When PbZn6Te7 [R3m] is calculated with DFT (PBEsol), the ΔEf is -0.3 eV per atom.
When SrCuBi [P4/nmm, no. 129] is calculated with r2SCAN meta-GGA, the ΔEf is -0.6 eV per atom.
When NbSnS2Se2 [P-3m1, no. 164] is calculated with mBEEF (remark: doubtful: it includes the strain energy of another functional's geometry), the ΔEf is -0.6 eV per atom.
We ran MACE-MPA-0 (machine-learned potential) on BaMn2Sn2 [I4/mmm, no. 139] and found that its ΔEf is -0.2 eV per atom.